Calculated properties

According to r²SCAN+rVV10, Sr$_2$AlNbO$_6$ (Fm$\bar{3}$m, no. 225) has a ρ$_{calc}$ of 5.54 g/cm^3, an energy above the lowest-energy combination of other phases of -66 meV/atom and a cohesion energy of 6.50 eV atom⁻¹. At the DFT-r2SCAN level, stillwellite-type BaBAsO$_5$(11$\bar{2}$0) shows a surface energy per unit area of 0.56 J/m^2. At the r²SCAN+rVV10 level, BaCdAsF (P4/nmm, no. 129) shows a compression modulus of 53 GPa. At the r²SCAN+rVV10 level, LiReO$_2$F$_4$(110) (P$\bar{4}$2$_1$m, no. 113) shows a surface energy per unit area of 0.24 J/m^2. According to DFT-r2SCAN, the (001) surface of ScNbGe (I4/mmm) (remark: on (001), next to Ge and Sc) has a kinetic barrier to dissociative adsorption of H$_2$ gas with the r2SCAN meta-GGA of 0.645 eV, a r²SCAN barrier height ΔE‡ for dissociating adsorbed H$_2$ of 0.83 eV and a r²SCAN transition state energy for dissociative chemisorption of H$_2$ of 0.65 eV. According to RPBE, the (0001) surface of KZnBi (P-6m2) has a work function of 1.72 eV. At the DFT-r2SCAN level, FeIr$_2$(110) (Immm, no. 71) shows a DFT-r2SCAN adsorption energy of atomic hydrogen of -0.62 eV, a DFT-r2SCAN adsorption energy of atomic oxygen of 0.12 eV and a r2SCAN adsorption energy of H relative to that of O of -0.74 eV. According to DFT-r2SCAN, Y$_2$GeO$_5$(10$\bar{1}$) (C2/c, no. 15) has a VBM depth below vacuum of 7.18 eV. According to a search for hops corrected in HSE06 (with a learned potential, which alone relaxed some or all structures), SrCo$_2$V$_2$O$_8$ (I4$_1$/acd, no. 142) has a HSE06-calculated migration energy E$_m$ of Cu_i along the easiest route of 0.758 eV. According to DFT-r2SCAN, CoCu$_{47}$Sn$_{16}$ (Cm, no. 8) has an atomic volume of 14.0 Å³ per atom. According to r²SCAN, against HSE06's band edges, Li$_\text{i}$ in moganite (SiO$_2$) has a donor energy level below the bottom of the conduction band of 1.46 eV and a deepest defect level measured from the nearest band edge of 1.46 eV. According to DFT-r2SCAN, Hf$_4$C$_3$O (Pm, no. 6) (spin-unpolarized) has a ρ$_{calc}$ of 12.89 g/cm^3, a cohesion energy of 7.98 eV atom⁻¹ and a density of states at the Fermi energy of 0.206 per eV per atom. According to RPBE, the (0001) surface of Ge2Te3 (P-31m) has a RPBE adsorption energy of H of 1.07 eV. According to DFT-r2SCAN, La$_2$Pt$_3$Sn$_5$ (Cmc2$_1$, no. 36) has an atomic volume of 23.1 Å³ per atom. At the DFT-PBEsol level, PrNiSi$_2$ (Cmcm, no. 63) (remark: 4f moments left out) shows a magnetic moment per atom of 0.00 Bohr magnetons per atom. At the r²SCAN+rVV10 level, dimorphite (As4S3) (Pnma) shows a magnetic moment per atom of 0.00 Bohr magnetons per atom.